Computed values

Calculations on Fe2PdCl8 (C2/m) with r²SCAN+U+rVV10 yield a calculated least direct gap of 1.59 eV.